First-principles data

Task: estimate the PBEsol result for a copper substitutional on manganese (Cu_Mn) in MnPtNi2N (space group P4/mmm, tetragonal) (substitution level 1/8) (remark: doubtful: it relaxed to a cell whose proportions differ from the given one's by over 8%).
Answer: energy of substitution 1.09 eV

Task: estimate the LDA+SOC result for neutral neon at an interstitial site (Ne_i) in Hf3N (space group P6322, hexagonal) (24-atom supercell) (remark: doubtful: the average over energy may be far from the value at the Fermi level itself, and can even change the other way).
Answer: DOS within ~0.4 eV of EF 0.529 states/eV per atom

Q: What does LDA give for a bismuth substitutional on selenium (Bi_Se) (site 5 of 8) in Ga3AlSe4 (space group P3m1, trigonal) (substitution level 1/24) (remark: doubtful: it includes the strain energy of another functional's geometry)?
A: The energy of substitution is 2.18 eV.

Task: estimate the HSEsol result for a (001) film of Ir2RhAl8 (about 11 Å thick (on the ordered crystal's own axes), with Pt for the outermost Al).
Answer: DOS within ~0.2 eV of EF 0.358 states/eV per atom

Task: estimate the PBEsol+DMFT result for the (10-10) Fe3As surface (space group P63/mmc, hexagonal) (13.0 Å thick film).
Answer: largest paramagnetic-state d-shell local moment at long times 2.217 μ_B and largest instantaneous d-electron local moment 2.550 μ_B

Task: estimate the HSE06 result for ilmenite-type ZnGeO3 (space group R-3).
Answer: heat of formation -1.68 eV per atom

Task: estimate the M05-2X result for wurtzite-stannite copper zinc germanium sulfide (space group Pmn21, orthorhombic).
Answer: median optical excitation energy 9.952 eV

Q: What does PBEsol give for substitutional palladium (Pd_Ge) in α-germanium (substitution level 1/54)?
A: The DOS within ~0.4 eV of EF is 0.117 states/eV per atom.

Q: What does r²SCAN+rVV10 give for a 2D sheet of Ge6SnSe8 (space group R-3, rhombohedral) (thickness of 2 layers)?
A: The hole effective mass mh* harmonically averaged over directions is 1.169 m_e.

Task: estimate the PET-OMAD-S (machine-learned potential) result for Pd8Al7Ir (space group P1) (middle pair) (remark: doubtful: the cell, or its vacuum, may be too small for this result).
Answer: E_int of the pair (< 0 for attraction) 0.050 eV

Q: What does HSE06 give for the (110) TaW5 surface (space group C2/m, monoclinic) (12.0 Å thick film)?
A: The DOS within ~0.2 eV of EF is 0.440 states/eV per atom.

Task: estimate the LDA result for the (100) surface of Gd2S3-type Sc2O3 (space group Pnma) (5.6 Å film) (remark: doubtful: it includes the strain energy of another functional's geometry).
Answer: surface energy per unit area 1.25 J m⁻²